Simulation summary

PW91 predicts that Hg2AlIn3Se8 [C2] has a formation energy of -0.60 eV per atom.
PBEsol predicts that rutile GeO2 [P4_2/mnm] has a formation energy of -1.76 eV per atom. Experiment gives it a formation enthalpy of -580.2 kJ/mol (crII, 298.15 K).
AM05 gives Sn2Si3CGe4 [Imm2] (remark: doubtful: it includes the strain energy of another functional's geometry) a formation energy of 0.29 eV per atom.
PBEsol gives an isolated sheet of In5GaSe6 a formation energy of -0.47 eV per atom.
PBE predicts that HfZrO4 [I4_1/a] (remark: doubtful: it includes the strain energy of another functional's geometry) has a formation energy of -3.40 eV per atom.
PET-OMat-S (machine-learned potential) predicts that GeSe2 [I-42d] has a formation energy of -0.26 eV per atom. Experimentally, GeSe2 (phase not stated) has a formation enthalpy of -90 kJ/mol (298 K).
RPBE predicts that Li6MnCl8 [Fm-3m] (remark: doubtful: it includes the strain energy of another functional's geometry) has a formation energy of -1.63 eV per atom.
WC gives MnP [Pnma] (remark: doubtful: it includes the strain energy of another functional's geometry) a formation energy of -0.72 eV per atom. Experimentally, it has a formation enthalpy of -27 kcal/mol, or -0.585 eV/atom (298 K).
PBEsol gives HfTiN2 [Pmmn] (remark: doubtful: it includes the strain energy of another functional's geometry) a formation energy of -1.93 eV per atom.
LDA gives TiSe [Pnma] (remark: doubtful: it includes the strain energy of another functional's geometry) a formation energy of -1.25 eV per atom. When TiSe (phase not stated) is measured, the formation enthalpy is -222 kJ/mol (298.15 K, provisional value, uncertainty 42 kJ/mol, phase homogeneity range uncertain, calorimetry).
PBEsol predicts that WVO4 [P2_1] has a formation energy of -2.26 eV per atom.
r2SCAN+D3(BJ)-ATM gives Hg3S2Se [Cm] a formation energy of -0.25 eV per atom.